First-principles data

[HSE06 on r2SCAN geometries] non-crystalline InGaZnO4 formed by cooling at 270 kelvin per picosecond, In atom (neighbours O at 2.05, 2.11, 2.12, 2.12 and 2.32 Å; nearest metal Zn at 3.23 Å; 2.29 Å from the defect) at an O vacancy (charge +1; the missing O was bonded to 3 In and 1 Ga; nearest metals In at 2.1 Å, In at 2.3 Å, Ga at 2.7 Å, In at 2.8 Å and In at 3.6 Å) (remark: a learned potential made the glass; it may ionize in a larger cell; this form is never the stable one in HSE06): s-orbital spin population in the atom's PAW sphere = 0.005 electrons, np↑ − np↓ within the atomic PAW sphere = 0.004 electrons, l = 2 spin population in the atom's PAW augmentation sphere = 0.003 electrons